Simulation summary

We ran r2SCAN on AsAu8Cs2P3Rb2 (No. 21) (remark: doubtful) and found that its refractive index at 589 nm is 3.621. When AGS (No. 140) is calculated with r2SCAN (remark: doubtful), the refractive index at 589 nm is 2.908 and the extinction coefficient at 589 nm is 0.048. In experiments on AgGaS2 (chalcopyrite, I-42d), the refractive index is 2.32. When AgAu4In4Ni7 (No. 215) is calculated with r2SCAN (remark: doubtful), the refractive index at 589 nm is 2.343 and the refractive index at 193 nm is 1.393. When AgAsSe (No. 62) is calculated with PBEsol (remark: doubtful), the refractive index at 589 nm is 3.539. When AlCuIn (No. 46) is calculated with PBEsol (remark: doubtful: two programs disagree under PBEsol), the refractive index at 589 nm is 2.591. When a neutral H interstitial in Ta2NbMoB4 (Amm2) (24-atom cell) is calculated with PBEsol, the refractive index at 589 nm is 2.910 and the refractive index at 193 nm is 1.976. When neutral interstitial argon in LiRhSe2 (No. 164) (supercell of 36 atoms) is calculated with r2SCAN (remark: doubtful), the refractive index at 589 nm is 3.771 and the extinction coefficient at 193 nm is 1.573. When Ge substituting for O in rutile SnO2 (P42/mnm) (25% Ge) is calculated with TPSS (remark: doubtful), the refractive index at 589 nm is 2.681. We ran PBEsol on Sc4Ni3PtCu4Sn4 (P-43m) (remark: doubtful) and found that its refractive index at 589 nm is 2.972. When Sr2GeAs2 (P21/c) is calculated with HSE06 (remark: doubtful), the refractive index at 589 nm is 3.544. When post-perovskite calcium iridate is calculated with r2SCAN, the refractive index at 589 nm is 2.565, the extinction coefficient at 589 nm is 0.063 and the refractive index at 193 nm is 2.315.